First-principles data

[DFT (r2SCAN)] a-InGaZnO4 obtained at a quenching rate of 270 K ps⁻¹, Ga atom (bonded to 4 O; 2.88 Å from the defect) at interstitial H (charge -1; as a hydroxyl; nearest metals In at 2.4 Å, In at 2.6 Å, Zn at 2.6 Å, Zn at 2.8 Å and Ga at 2.9 Å) (remark: such values missed their lab check; a learned potential made the glass; it may ionize in a larger cell; metals trap two of the electrons, and in HSE06 such forms are almost never as stable as charge +1; includes a lasting rearrangement of the glass): C_Q(⁷¹Ga) = 16.5 MHz, asymmetry parameter η of the electric field gradient tensor = 0.77
[HSE06 on r²SCAN geometries] amorphous mixed oxide of indium, gallium and zinc in the atomic proportions 3:2:1, Ga atom (bonded to 5 O; 3.45 Å from the defect) at an O vacancy holding two H (charge +2; as one H on metal and a hydroxyl; the missing O was bonded to 3 In and 1 Ga; nearest metals In at 2.1 Å, In at 2.2 Å, Ga at 2.4 Å, In at 2.4 Å and Ga at 3.7 Å) (remark: such values missed their lab check; a learned potential made the glass): C_Q(⁷¹Ga) = -31.1 MHz
[DFT (r2SCAN)] amorphous mixed oxide of indium, gallium and zinc in the atomic proportions 1:2:1, Ga atom (bonded to 4 O at 1.82 to 1.92 Å), defect-free, melt-quenched sample 5 (remark: such values missed their lab check; a learned potential made the glass): C_Q(⁷¹Ga) = 22.5 MHz, asymmetry parameter η of the electric field gradient tensor = 0.40
[HSE06 on r²SCAN geometries] amorphous In-Ga-O with In:Ga = 1:2, Ga atom (bonded to 4 O at 1.83 to 1.91 Å), defect-free, melt-quenched sample 7 (remark: such values missed their lab check; a learned potential made the glass): C_Q(⁷¹Ga) = 17.0 MHz
[HSE06 on r²SCAN geometries] amorphous In-Ga-O with In:Ga = 1:1, Ga atom (bonded to 4 O at 1.83 to 1.87 Å), defect-free, melt-quenched sample 5 (remark: such values missed their lab check; a learned potential made the glass; the sign means little, as η is near 1): C_Q(⁷¹Ga) = -9.6 MHz
[DFT (r2SCAN)] amorphous Ga-Zn-O with Ga:Zn = 1:1, Ga atom (bonded to 5 O; 3.78 Å from the defect) at an O vacancy holding one H (charge +1; as H on metal; the missing O was bonded to 2 Ga and 1 Zn; nearest metals Ga at 1.8 Å, Ga at 2.7 Å, Zn at 3.0 Å, Zn at 3.5 Å and Ga at 3.6 Å) (remark: such values missed their lab check; a learned potential made the glass): C_Q(⁷¹Ga) = -20.0 MHz, asymmetry parameter η of the electric field gradient tensor = 0.47
[HSE06 on r²SCAN geometries] amorphous Ga-Zn-O with Ga:Zn = 2:1, Ga atom (bonded to 4 O; 3.96 Å from the defect) at interstitial H (charge +1; as a hydroxyl; nearest metals Ga at 2.3 Å, Ga at 2.6 Å, Ga at 2.7 Å, Ga at 3.1 Å and Ga at 3.3 Å) (remark: such values missed their lab check; a learned potential made the glass; includes a lasting rearrangement of the glass): C_Q(⁷¹Ga) = -14.9 MHz
[DFT (r2SCAN)] amorphous mixed oxide of indium, gallium and zinc in the atomic proportions 1:4:1, Ga atom (bonded to 4 O; 2.25 Å from the defect) at an O vacancy with one H 2.5 Å away (charge +1; as H on metal; the missing O was bonded to 3 Ga; the metals nearest to the vacant site are Ga at 1.8 Å, Ga at 2.2 Å, Ga at 2.3 Å, Zn at 2.8 Å and Ga at 3.1 Å) (remark: such values missed their lab check; a learned potential made the glass): C_Q(⁷¹Ga) = 30.8 MHz, asymmetry parameter η of the electric field gradient tensor = 0.63